Calculated properties

r2SCAN gives the (213̄1) surface of rhombohedral Ca₂RhZn₃ [R3̄m] a workfunction of 2.96 eV.

r2SCAN predicts that cubic Cu₃Al₂₀S₃₂ [P4̄3m] (spin-paired calculation) has an E_f of -1.17 eV atom⁻¹.

r²SCAN+rVV10 gives cubic Ti₃Hg₃O [Fd3̄m] a calculated density of 10.91 g/cm3, a signed distance to the hull of all other phases (positive above) of 231 meV per atom, a cohesive energy of 3.52 eV atom⁻¹ and a DOS at EF of 0.63 per eV per atom.

derived from a search for surface states (r²SCAN) predicts that Cu2CdSiTe2S2 [C2] has a fraction of the bulk semilocal band gap retained at the surface of 100 %.

r2SCAN gives the (20-21) surface of alpha-Ti [P63/mmc] a specific surface energy of 2.21 J/m². Experimentally, Ti (P63/mmc) has a mean surface energy of 1.7 J/m².

r2SCAN gives Ni4Ru3 [I4/mmm] (remark: the magnetic order is undecided) a net magnetization of 0.00 μB/atom.

r²SCAN+U gives triclinic NiGe₂Te₂O₁₂ [P1̄] (remark: the magnetic order is undecided) a net magnetization of 0.00 μB/atom.

r2SCAN gives the (010) surface of orthorhombic FeIrO₄ [Cmmm] a workfunction of 6.64 eV.

r²SCAN0 gives triclinic Sr₁₆RuSi₇O₃₂ [P1] an average volume per atom of 13.9 Å³/atom.

r²SCAN+rVV10 gives cubic OsIn₃₁P₃₂ [P4̄3m] a net magnetization of 0.00 μB/atom.

PBEsol gives a dilute Mn solute in Ti2GeSi [P21/m] an enthalpy of solution of Mn substituting for Ti of 0.69 eV, a solution energy of Mn on the Ti site at saturation of 1.45 eV and a change in supercell volume on replacing one titanium atom with manganese of -3.2 Å³.

r2SCAN gives the (011) surface of orthorhombic Ti₃WMo₂B₄ [Amm2] a specific surface energy of 3.28 J/m².